DFT results

## YZnGa in P-6m2
r2SCAN results
calculated band-gap energy: 0.00 eV

## cesium tetrafluoroantimonate(III) in No. 5
HSE06 results
calculated band-gap energy: 5.68 eV

## Co₃MnTe₂Se₂ in No. 35
r2SCAN results
calculated band-gap energy: 0.00 eV

## C₉H₄Cl₃IO in No. 2, at 3 GPa
MN15 results
calculated band-gap energy: 5.87 eV

## Al₃GaY₃P₇ in No. 160
GW (G0W0 from PBEsol) results
calculated band-gap energy: 1.92 eV

## ordered Al₀.₅Ga₀.₅In₃N₃Sb in No. 8, on the lattice of AlGaIn6N6As2
HSE06 results
calculated band-gap energy: 0.00 eV

## C₇H₃F₂As in No. 11, at 4 GPa
HSE12s results
calculated band-gap energy: 2.48 eV

## FeCrSr₄O₆ in No. 12, -0.8% uniaxial strain along [001]
HSE06 results
calculated band-gap energy: 2.07 eV

## TlNa₂PTe₄ in No. 121
optPBE-vdW results
calculated band-gap energy: 0.53 eV

## rock-salt cerium nitride, -1% biaxial strain in the (111) plane
r2SCAN results
calculated band-gap energy: 0.00 eV
observed: unstrained CeN (Fm-3m): band gap = 0 eV (a metal, no gap)

## C₆H₁₄N₈NiO₂ in No. 14
r2SCANh results
calculated band-gap energy: 2.43 eV

## C₂H₆N₄Se₂ in No. 14
HSE06+D3(BJ) results
calculated band-gap energy: 2.15 eV

## MnW₅ in No. 65
HSE06 results
calculated band-gap energy: 0.00 eV

## Ta₂Se₃ in No. 11, +1.5% biaxial strain in the (001) plane
HSE06 results
calculated band-gap energy: 0.00 eV

## Zr₂VS₃Se₃ in No. 146
PBEsol+SOC results
calculated band-gap energy: 0.00 eV

## Nb₂SbO₇F in No. 65, +3% biaxial strain in the (001) plane, other dimensions held
TASK results
calculated band-gap energy: 2.07 eV

## C₅H₃BrN₂O₂ in No. 1, at 4 GPa
r2SCAN+D3(BJ)-ATM results
calculated band-gap energy: 2.11 eV

## Zn₆BeSe₇ in No. 160
GW (G0W0 from r2SCAN) results
calculated band-gap energy: 2.78 eV

## Pb₃GeSe₄ in No. 166
HISS results
calculated band-gap energy: 0.23 eV

## Ag5Cu3 in P2/m, -0.8% biaxial strain in the (001) plane
PBEsol results
calculated band-gap energy: 0.00 eV

## ordered Si₀.₅Ge₀.₂₅Sn₀.₂₅ in No. 10, +1.5% biaxial strain in the (010) plane, other dimensions held
HSE06 results
remark: doubtful: the step to a band edge, which was taken from another method's bands, may not hold here
calculated band-gap energy: 0.00 eV

## Co₆TaHf₂Sc₃ in No. 65, on the lattice of Sc3Hf2TaIr6
HSE06 results
calculated band-gap energy: 0.00 eV

## MgBrI in No. 186, at 4 GPa
HSE06+D3(BJ) results
calculated band-gap energy: 4.27 eV

## rock-salt barium oxide in No. 225, +3% shear strain between [001] and [110]
HSE06 results
calculated band-gap energy: 3.33 eV
observed: unstrained BaO (Fm-3m): band gap = 4.2 eV (single crystal)

## SmCo3B2 in P6/mmm, -3.6% uniaxial strain along [0001]
OFR2 results
calculated band-gap energy: 0.00 eV

## MgTlSbBr₆ in No. 163
WC results
calculated band-gap energy: 2.61 eV

## ZnGaF5 in Immm
SCAN0 results
calculated band-gap energy: 7.60 eV

## Rb2Cu2STe in Amm2
HSE06 results
calculated band-gap energy: 2.53 eV

## AgCo₃Ru in No. 160
PBEsol+DMFT results
calculated band-gap energy: 0.00 eV

## SnSi₂ in No. 53, +3% uniaxial strain along [010], other dimensions held
r2SCAN results
calculated band-gap energy: 0.00 eV

## Rh₂ScYbTe₂ in No. 115, +0.5% biaxial strain in the (001) plane
HSE06 results
remark: 4f levels left out
calculated band-gap energy: 0.00 eV

## GaCr₂N in No. 160, no spin
HSE06 results
calculated band-gap energy: 0.00 eV